First-principles data

We ran CCSD(T) with measured sublimation enthalpies on the reaction Ru(dmbd)(CO)3(g) + 15 O3(g) → Ru(s) + 9 CO2(g) + 5 H2(g) + 15 O2(g) (dmbd: 2,3-dimethylbutadiene) and found that its ΔH_298K for the reaction is -54.12 eV.
We ran ωB97M-V with measured sublimation enthalpies on MoO₂I₂(g) + 3 CH₃CH(CH₃)OH(g) → Mo(s) + 3 CH₃C(CH₃)O(g) + 2 H₂O(g) + 2 HI(g) (remark: this method missed its lab check) and found that its ΔH_298K for the reaction is 0.59 eV.